Calculated properties

formula & space group & functional & maximum Gamma-point phonon wavenumber with the LO-TO correction [1/cm] \\
\hline
xenotime yttrium orthophosphate & - & HSE06+D3 & 1218 \\
tetragonal BiOBr & P4/nmm & r2SCAN+rVV10 & 527 \\